Task: estimate the r2SCAN+rVV10 result for BaSeS3 (Pnma).
Answer: C44 20.6 GPa, C55 23.3 GPa and C66 15.1 GPa

Q: What does r2SCAN give for intermetallic Sr2NiAu (Amm2)?
A: The wavelength at the reflectance minimum is 690 nm and the reflectivity at the dip wavelength is 49 %.